DFT results

At the r²SCAN level, interstitial F at the asymmetric 70° grain boundary (10 -6 -4 1)/(8 -6 -2 -9) in hcp Ru (site ranked 42 of 79 from the most stable by a learned potential, 0.99 solute atoms per nm²) (remark: not checked against measurements; it moved off that site as it relaxed) shows an E_seg relative to the most stable site in bulk Ru (negative if bound) of -1.33 eV.